First-principles data

Na$_2$LiSbTe$_4$ (space group I$\bar{4}$, tetragonal) by LDA (remark: doubtful: the gap is so narrow that the bands may be inverted) -> hole effective mass (harmonic mean over directions) 0.594 m_e
BaGe2As2 (space group P42mc), +3% shear strain between [001] and [100] by HSE -> mean NN distance 2.618 angstrom, shortest bond length from Ge to its first coordination sphere 2.417 angstrom, distance from Ge to its farthest first-shell neighbor 2.590 angstrom
W$_2$MoVTe$_8$ (space group P3m1, trigonal), biaxially strained by +1.5% in the (0001) plane by rev-vdW-DF2 -> maximum atom-resolved spin moment 0.822 Bohr magnetons, total energy per atom referenced to zero strain 4.743 meV atom⁻¹, mean biaxial stress (tension positive) 1.994 GPa
AgNi2VS4 (space group P-42m), +2% biaxial strain in the (001) plane by v2-sregTM -> magnetic moment 0.24 μ_B/atom
ZnSiPBi (space group Cc, monoclinic) by GGA-PBEsol -> enthalpy of formation 0.01 eV/atom
SrCoMgGa$_2$ (space group P4/mmm, tetragonal) by MACE-MPA-0 (machine-learned potential) -> bulk modulus B 55 GPa
Pt$_8$Ni (space group I4/mmm, tetragonal) by GGA-PBEsol -> magnetic moment 0.22 μ_B/atom
Ti$_6$PdSe$_2$ (space group P$\bar{6}$2m, hexagonal) by r²SCAN -> density ρ 6.274 g cm⁻³, mean NN distance 2.603 angstrom, unit cell dimension a 6.975 angstrom, cell length c 3.465 angstrom, average Ti-site bond length (first coordination sphere) 2.883 angstrom
La$_2$LuAg (space group I4/mmm, tetragonal) by r²SCAN -> average DOS within approximately ±0.2 eV of the Fermi level 1.022 states/eV per atom
Rb$_2$Na$_2$Li$_2$SbP (space group Pm, monoclinic) by GGA-PBEsol -> average Li-site bond length (first coordination sphere) 2.396 angstrom
NaAg$_2$PCl$_6$ (space group R3, rhombohedral) by r2SCAN+D3(BJ) -> enthalpy of formation -0.90 eV/atom
YInAl2N4 (space group C2/m) by r²SCAN -> average nearest-neighbor distance at the 6-coordinate Y site 2.351 angstrom